Simulation summary

Q: What does LAK on r2SCAN geometries give for an In atom (with a share of the trapped electrons; neighbours O at 2.06, 2.17, 2.35 and 2.48 Å; nearest metal In at 2.73 Å; 4.89 Å from the defect) at interstitial H (charge -1; as a hydroxyl; nearest metals Zn at 2.6 Å, In at 2.7 Å, Ga at 2.8 Å, Zn at 2.8 Å and In at 2.8 Å) in amorphous In-Ga-Zn oxide (In:Ga:Zn = 5:1:6) (remark: such values missed their lab check, which had only other elements; a learned potential made the glass; it may ionize in a larger cell; metals trap two of the electrons, and in HSE06 such forms are almost never as stable as charge +1)?
A: The ¹¹⁵In quadrupolar coupling constant C_Q is -393 MHz and the quadrupole asymmetry parameter η is 0.70.